r2SCAN+U predicts that MnKCl3 (No. 127) has a mean Bader effective charge QB of K of 0.89 e, a mean Bader effective charge QB of Mn of 1.47 e and a mean Bader effective charge QB of Cl of -0.79 e.

r²SCAN gives eringaite (Sc2Ca3Si3O12) an elastic stiffness constant C11 of 274 GPa, an elastic stiffness constant C12 of 79.1 GPa and an elastic stiffness constant C44 of 72.1 GPa.

r²SCAN predicts that Ba8SrPt4 (C2/m) has an electric field gradient Vzz at Sr of -1.35 ×10²¹ V/m², an asymmetry parameter of the electric field gradient at Sr of 0.37, a size of the Sr NMR quadrupolar coupling CQ of 9.99 MHz and a highest nuclear quadrupole resonance frequency of strontium of 1.65 MHz.

r²SCAN predicts that RuRh2In4 (I4/mmm) has a first-neighbor distance r(Rh–In) of 2.76 angstrom and a first-neighbor distance r(Ru–In) of 2.76 angstrom.

r2SCAN shifted to the HSE06 gap predicts that As2P (P1) has a refractive index at 589 nm in a direction 44° from the b axis of 4.11, an index of refraction at 589 nm for light polarized 25° from the c-axis of 4.25 and a refractive index at 589 nm in a direction 7° from the a axis of 5.18.

r²SCAN gives ZrLa (No. 57) a CIELAB lightness of 84, a CIELAB a* of 1, a colour coordinate b* of 0.00 and a CIELAB chroma C* of 1.

r²SCAN predicts that Ga6IrSr2 (No. 164) has a mean atomic volume of 20.2 A^3/atom.

r²SCAN gives Au5Zn2Al2 (C2/m) an elastic stiffness constant C46 of -17.0 GPa.

r²SCAN predicts that IrRuY2 (No. 225) has a reflectivity at 450 nm of 33 %, a reflectivity at 550 nm of 38 %, a reflectivity at 633 nm of 57 % and a reflectivity at 650 nm of 60 %.

r2SCAN+rVV10 predicts that Ag2SbAsTe4 (No. 10) has a mean Bader atomic volume of silver of 20.5 Å^3, a mean Bader atomic volume of antimony of 24.6 Å^3, a mean Bader atomic volume of arsenic of 21.6 Å^3 and a mean Bader atomic volume of tellurium of 31.2 Å^3.

r2SCAN+U shifted to the HSE06 gap predicts that V2Fe2O7 (No. 12) has a n∞ of 2.39, a high-frequency dielectric constant ε∞ of 5.70, a real refractive index (589 nm) of 2.44, a long-wavelength Δn of 0.153, a double refraction for 589 nm light of 0.212 and a direct absorption edge (α = 1 μm⁻¹) of 1.49 eV.

r²SCAN gives Mg3Rh5Si6 (Pmmn) a density of states at the Fermi level of 0.23 per eV per atom.